1. orthorhombic Cu3KSe5Tm2 in Cmcm, #63: hybrid DFT (HSE06) (remark: 4f levels left out) calculated smallest direct gap 2.10 eV
2. NaCl-type HNa: hybrid DFT (HSE06) calculated smallest direct gap 5.81 eV
3. cubic GaN: hybrid DFT (HSE06) calculated smallest direct gap 3.00 eV, calculated E_g^SOC 3.00 eV; vs observed: band gap 3.28 eV (zincblende), band gap 3.3 eV (zincblende, low temperature)
4. orthorhombic Cl2CrSe2V in Pmm2, #25: hybrid DFT (HSE06) calculated smallest direct gap 0.89 eV
5. triclinic Cs2H2O4Si in P-1, #2: hybrid DFT (HSE06) calculated smallest direct gap 5.64 eV
6. Sr3As2O6 in P-1: hybrid DFT (HSE06) calculated smallest direct gap 4.66 eV
7. orthorhombic AsCuNa2 in Cmcm, #63: hybrid DFT (HSE06) calculated smallest direct gap 1.39 eV, calculated E_g^SOC 1.27 eV
8. K4NaCl5 in R-3m: hybrid DFT (HSE06) calculated smallest direct gap 6.52 eV